1. Tl2Rb3I5 [C2/m]: DFT-HSE06 calculated energy band gap 3.81 eV
2. Ag2Co3(P2O7)2 [P-1]: DFT-HSE06 maximum magnitude of the atomic-sphere moment μ(Co) 2.66 μB
3. GaNi2Na3O6 [C2/m]: r²SCAN+U electron density-of-states effective mass 3.4 mₑ, electron effective density of states (Nc) at 300 K 1.6e+20 cm^-3, splitting between the lowest CB and the next like-spin CB 0.47 eV, effective mass (holes) 4.1 mₑ, hole density-of-states effective mass 7.9 mₑ, effective DOS Nv (T = 300 K) 5.6e+20 cm^-3
4. Os2Gd3O10 [P-1], Mössbauer hyperfine parameters of 189Os: DFT-r2SCAN Os Mössbauer isomer shift with respect to the ¹⁸⁹Ir source -0.86 mm/s